Simulation summary

CH3OH adsorbed on the Ru(0001) surface with 1.3 preadsorbed Cp ligands per nm², 1.59 nm² surface supercell / rev-vdW-DF2 / nearest-neighbour O_ads–Ru_surf distance: 2.30 Å / C–H bond distance in the adsorbate: 1.10 Å / C–O bond distance in the adsorbate: 1.45 Å / O–H bond distance in the adsorbate: 0.98 Å
HZO (HfZrO4) (Pc), carbon replacing oxygen neighboring yttrium replacing zirconium (C_O–Y_Zr), ordered alloy, ground-state structure in each charge state / HSE (remark: not checked against measurements) / ΔE^f (q = +1, EF = Ev, hydrostatic, ΔV/V0 = -1.5%): 195 meV / ΔE^f (q = +1, EF = Ev, hydrostatic, ΔV/V0 = +1.5%): -201 meV / ΔE_form (-2% biaxial strain, (001) plane, q = +1, EF at VBM): 398 meV / ΔE_form (+2% biaxial strain, (001) plane, q = +1, EF at VBM): -452 meV / change in defect formation energy at -1% strain under uniaxial stress along [100], charge state +1, Fermi level at the VBM: 5 meV / change in defect formation energy at +1% strain under uniaxial stress along [100], charge state +1, Fermi level at the VBM: -6 meV
clean NiSi(010) surface (indexed in Pnma with b as the shortest axis), O atom (bonded to C and Ti) of intact adsorbed Ti(OiPr)4, θ = 0.44 nm⁻² / RPBE ΔSCF on r2SCAN+rVV10 geometries (remark: its lab check passed, but had no case like this; the thin slab distorts; the surface is metastable, as it has a lower form; partly dissociated, with a bond stretched by over 18%) / EB(O 1s) (EF = 0, calibrated to one experimental line): 531.71 eV
single V atom on free-standing monolayer 1H-MoTe2 with a single Mo vacancy / RPBE on r2SCAN+rVV10 geometries (remark: not checked against measurements; leaving the opening costs more) / through-sheet diffusion barrier from the deepest site: 6.27 eV
bare β-Ga2O3(010), ordered monolayer of the alcohol C18H38O (R-OH → RO* + H*, R = octadecyl, H* on a surface anion), 1.46 molecules per nm², 1 per cell / optB88-vdW on rev-vdW-DF2 geometries (remark: not checked against measurements; the uncoated surface has a lower, rebuilt form; includes a rearrangement of the surface) / average reaction energy per adsorbate (uncoated surface and gas as reference, negative = favourable): -4.54 eV
RuTi (Pm-3m), Zn migration by the vacancy mechanism, on Ru's site, paired with a vacancy of Ru / PBEsol on r2SCAN geometries (remark: the same calculation in r2SCAN missed its lab check; an upper bound) / activation energy of diffusion at a fixed vacancy concentration: 4.03 eV
layered hexagonal (held flat) Al0.67Sc0.33N with Ti on 8.33% of the cation sites and C on 8.33% of the anion sites, stress-free, one quasi-random Al28Sc16Ti4C4N44 cell / r2SCAN+rVV10 / average effective coordination number of Al: 4.5 / average bond length of Al: 1.984 Å / average effective coordination number of Sc: 4.8 / average bond length of Sc: 2.120 Å / average effective coordination number of Ti: 4.7 / average bond length of Ti: 2.027 Å
gaseous SiMeI3, name: triiodo(methyl)silane / binary-encounter-Bethe (BEB) theory on G0W0 levels//ωB97X-D3(BJ) (remark: not checked against measurements) / electron energy at the peak of the ionisation cross section: 56 eV
acetic-acid-mediated cleavage of the Si-N bond of Si(NHSiH3)2F-NHSiH3 in water (cluster model of silicon nitride), 3 additional explicit water molecules, 1 M etchant, associative mechanism / PBE0-D3(BJ)/SMD//B3LYP-D4 (remark: this method missed its lab check; the change with temperature is unreliable; ωB97M-V's Si-N barriers are far below those from measured etch rates) / common logarithm of the transition-state theory (TST) rate per bond per second in 1 molar etchant at 80 °C: 3.2
N vacancy near the Si3N4/polar-GaN interfaces, d = 1.4 Å from interface 1 into GaN, (0001) Ga-face of GaN abutting Si3N4, NN: 4 Ga / r²SCAN (remark: one site in one model; one charge is only metastable; a lower state of another sort isn't counted; the same calculation in HSE06 missed its lab check) / ε(0/-1) − E_VBM, GaN: 2.62 eV
α-cristobalite SiO2(101) surface with 4.9 single silanol groups/nm², reaction O-SiH2(NEt2)* + N2H4 → O-SiH2(NHNH2)* + HNEt2 (co-reactant's ligand exchange; following O-H* + SiH2(NEt2)2 → O-SiH2(NEt2)* + HNEt2; the grafted Si is bonded to one O of the surface), 1.63 nm² surface cell / HSE06-D3(BJ)//r2SCAN+rVV10 with a CCSD(T) cluster correction (remark: not checked against measurements) / E_ads before reaction (negative = bound): -0.88 eV / ΔE_rxn (separated reactants → separated products): 0.14 eV
clean, dimer-reconstructed Si0.5Ge0.5(100) with buckled dimers in a p(2×2) cell, etch step (*Ge)2(*SiCl)GeCl → (*Ge)2GeCl2 + *Si (Cl moving from its neighbour; once the site has reacted with 1 Cl2), 1.22 nm² supercell / r2SCAN+rVV10 (remark: one random arrangement of the alloy) / Ge-Cl distance at the transition state (a bond that the reaction forms): 2.27 Å / scissile Si–Cl bond length in the transition structure: 2.90 Å